1. zirconium monosilicide in Cmcm, nitrogen-vacancy pair (Nᵢ–V_{Zr}): LAK + defect scattering theory (remark: not checked against measurements) orientationally averaged specific residual resistivity (dilute limit) 77.7 μΩ cm per at.%
2. ScAl₂ in Fd-3m, carbon-vacancy pair (Cᵢ–V_{Sc}), in a hole beside the vacant site: r²SCAN + defect scattering theory (remark: not checked against measurements) dρ_0/dc (c → 0) 39.2 μΩ cm per at.%
3. titanium trialuminide in I4/mmm, Cl on Al's site near Al on Ti's site, Strukturbericht D0_22: RPBE + defect scattering theory (remark: not checked against measurements) orientationally averaged specific residual resistivity (dilute limit) 41.5 μΩ cm per at.%
4. Ni2Al3 in P-3m1, interstitial Ru next to a vacancy of Al, vacancy on the 2d Al site, in a hole beside the vacant site: r²SCAN + defect scattering theory (remark: not checked against measurements) orientationally averaged specific residual resistivity (dilute limit) 27.8 μΩ cm per at.%, a-axis residual resistivity per atomic percent in the dilute limit 21.3 μΩ cm per at.%, out-of-plane (c-axis) residual resistivity per at.%, dilute limit 40.7 μΩ cm per at.%